r2SCAN+rVV10 shifted to the HSE06 gap gives Pb3Se2At2 (No. 12) a refractive index at long wavelengths of 3.21, an electronic permittivity of 10.3, a refractive index at 589 nm of 4.04, a birefringence at long wavelengths of 0.168, a birefringence at 589 nm of 0.350 and an onset of direct absorption at 1 per μm of 1.72 eV.
r2SCAN+rVV10 shifted to the HSE06 gap gives ordered Rb0.8K0.2Br (No. 71) a refractive index at long wavelengths of 1.60, an electronic permittivity of 2.57, a refractive index at 589 nm of 1.62, a birefringence at long wavelengths of 0.000, a birefringence at 589 nm of 0.000 and a Abbe number of 39.